| Compound | Space group | Case | Theory | Result |
|---|---|---|---|---|
| fluorite AmO₂ | - | Vac_O⁰ center, 24-atom cell, Am-rich growth conditions | DFT (PBEsol) | defect formation energy -1.83 eV |
| BeCd₃S₄ (100) surface | I4̄2m | 8.4 Å thick | HSEsol | IP 6.71 eV |
| CaLa4Au5 | P4/mmm | (101) surface, 10.8 Å film | optB88-vdW | calculated electronic band gap 0.00 eV |
| Ti₅Se₄ | I4/m | Na_Ti center (7-fold site), 20% Na substitution | r2SCAN meta-GGA | DOS near E_F (about ±0.4 eV) 0.763 states/eV per atom |
| Fe₂GaAl | P4/mmm | Al_Fe⁰ center, 32 atoms per supercell, pure elements as reference | DFT (PBEsol) | defect formation energy 0.75 eV |
| NaYTl2Cl6 | R-3 | neutral Y vacancy, 40-atom cell, from the pure elements | PET-OMat-S (machine-learned potential) | defect formation energy 9.82 eV |
| Sc₂GeS | R3̄m | As_S center, on 1 of 7 sublattice sites | r2SCAN meta-GGA | a 3.784 Å; length of lattice vector c 19.01 Å; ⟨d⟩ from the doped site to its 6 NNs 2.707 Å; change in average atomic volume 0.784 % |
| HfTaNb | P3m1 | (11-20) surface, 11.7 Å film | r²SCAN+SOC | DOS near E_F (about ±0.2 eV) 1.335 states/eV per atom |